DFT results

Task: estimate the HSE06+D3(BJ) result for W<sub>3</sub>MoS<sub>5</sub>Te<sub>3</sub> [Cm].
Answer: calculated widest band gap in the vicinity of the Fermi level 1.115 eV and calculated occupied-unoccupied gap 1.115 eV